Simulation summary

the gas-phase reaction CH3NHCCH → CHCNH + CH3 was studied in ωB97M(2)//PBE0-D3(BJ), where its heat of reaction, ΔH, at 298 K equals 289.9 kJ mol⁻¹.
Reacted GaCl3 (split into Cl2Ga (on Ni and Si) and Cl (on Si)) on bare NiSi (010) substrate (Pnma axes, b < a, c) (θ = 0.89 nm⁻²) was studied in r2SCAN on r2SCAN+rVV10 geometries (remark: the thin slab distorts; the surface is metastable, as it has a lower form; other products may be lower), where its surface work function in the presence of the adsorbate equals 5.71 eV.